Computed values

formula, case, theory, remark, result
wurtzite-structure Al₀.₆₇Sc₀.₃₃N with 8.33% of its cation sites occupied by Ga, "zero external stress, random alloy modelled by one Al₂₈Sc₁₆Ga₄N₄₈ SQS, no domain walls", LDA, not checked against measurements, elastic constant C11 307 GPa; elastic constant C12 159 GPa; elastic constant C13 140 GPa; elastic constant C33 192 GPa; elastic constant C44 98 GPa
polar orthorhombic (Pca21) Hf0.5Zr0.5O2 with Nb on 12.5% of the cation sites and compensating vacancies on 3.12% of the cation sites, "stress-free, one quasi-random Zr14Hf13Nb4O64 cell, single domain, axis 1 the long one and 3 along the polarization as counted from fluorite", r²SCAN+rVV10, not checked against measurements, elastic constant C11 335 GPa; elastic constant C22 349 GPa; elastic constant C33 346 GPa; elastic constant C23 107 GPa; elastic constant C13 88 GPa; elastic constant C12 121 GPa